AgAl [R-3m], R-3m symmetry prior to optimization by PBE (remark: doubtful) -> average vF 8.521 10⁵ m/s
V2ReRu [Fm-3m] by PBEsol (remark: doubtful) -> average vF 3.088 10⁵ m/s
WSe3 [Pm-3m] by r2SCAN+D3(BJ) (remark: doubtful) -> average vF 5.709 10⁵ m/s
AuAg [Pm-3m] by WC (remark: doubtful) -> average vF 11.21 10⁵ m/s
rhombohedral Sb [R-3m], at 8 GPa by LDA -> average vF 6.893 10⁵ m/s
hcp Au [P63/mmc] by LAK -> average vF 14.21 10⁵ m/s
alpha-titanium [P6_3/mmc] by LDA (remark: doubtful) -> average vF 2.443 10⁵ m/s
Ni3Si (trinickel silicide) [Pm-3m], under an applied pressure of 2.5 GPa by r2SCAN -> average vF 1.736 10⁵ m/s